Simulation summary

## gaseous YCl3(thf)⁻, doublet, anion of: trichloro(tetrahydrofuran)yttrium
ωB97X-D3(BJ) results
shortest Y-Cl distance (center to ligand): 2.518 Å
longest Y-Cl distance (center to ligand): 2.561 Å
Y-O distance: 2.466 Å
smallest Cl-Y-Cl angle: 103 degrees
largest Cl-Y-Cl angle: 121 degrees
smallest Cl-Y-O angle: 79 degrees